Calculated properties

NiRuSb6 [C2/m] / r2SCAN meta-GGA / Fermi-level density of states g(EF) in the presence of SOC: 0.014 per eV per atom
Ti4Fe3Pt [P4/mmm] / r2SCAN meta-GGA / magnetic moment: 0.22 μB/atom
ZnMoO4 [P21/c] / r2SCAN meta-GGA / stiffness coefficient c11: 88.9 GPa / stiffness coefficient c12: 28.5 GPa / stiffness coefficient c13: 50.2 GPa / stiffness coefficient c22: 89.4 GPa / stiffness coefficient c23: 42.4 GPa / stiffness coefficient c33: 80.0 GPa
orthorhombic intermetallic Ti3Ta2Nb3 [Immm, No. 71] / r2SCAN meta-GGA / stiffness coefficient c11: 166 GPa / stiffness coefficient c12: 106 GPa / stiffness coefficient c13: 117 GPa / stiffness coefficient c22: 163 GPa / stiffness coefficient c23: 126 GPa / stiffness coefficient c33: 151 GPa
trigonal potassium strontium bismuth chloride KSrBiCl6 [P-31c, No. 163] / r2SCAN+rVV10 shifted to the HSE06 gap / ordinary-ray index of refraction at a wavelength of 589 nm: 1.83 / refractive index at 589 nm for light polarized along c: 1.80
orthorhombic cesium yttrium beryllium selenide CsYBeSe3 [Cmcm, No. 63] / r2SCAN+rVV10 / calculated minimum direct band gap: 2.56 eV
monoclinic ordered Sr0.2Ca0.8O [C2/m, No. 12] / r2SCAN meta-GGA / nearest-neighbour Ca–O distance: 2.35 Å / nearest-neighbour Sr–O distance: 2.50 Å
Cu7Ag [C2/m] / r2SCAN meta-GGA / ⟨ε2^inter⟩ (800–2500 nm): 2.8
rhombohedral intermetallic SrMg2Pd2Sn2 [R-3m, No. 166] / r2SCAN meta-GGA / volume-normalised absorption cross-section of a small spherical particle in water over 400–700 nm: 29 μm²/μm³ / volume-normalised absorption cross-section of a small spherical particle in water over 700–1350 nm: 5.7 μm²/μm³
trigonal ordered Mg0.2Zn0.8Te [P3m1, No. 156] / HSE06 hybrid DFT / calculated energy gap: 2.29 eV
monoclinic thallium actinium uranium telluride Tl3AcU2Te6 [C2/m, No. 12] / r2SCAN+rVV10 / electron effective mass me* along the a direction: 0.29 mₑ / b-axis electron effective mass: 0.40 mₑ / conduction-band effective mass normal to the (001) plane: 22 mₑ
monoclinic cobalt thorium bromide CoTh2Br2 [C2/m, No. 12] / r2SCAN+rVV10 / average QTAIM charge of Co: -1.80 e / average QTAIM charge of Th: 1.60 e / average QTAIM charge of Br: -0.70 e